With ωB97M-V//PBE0-D3(BJ), we obtain for the gas-phase reaction InH3(NH3) → InH3 + NH3 (remark: this method missed its lab check) a bond-breaking enthalpy at 298 K of 71.9 kJ/mol, a ΔG (298 K, 1 bar) of 36 kJ/mol, a ΔG (500 K, 1 bar) of 12 kJ/mol and a ΔG (700 K, 1 bar) of -12 kJ/mol.
With rev-vdW-DF2, we obtain for F_Se in free-standing monolayer 1T-HfSe2 (remark: depends on the cell's size; not checked against measurements) a ΔHf(q = 0) vs F2 gas and solid Se of -2.43 eV.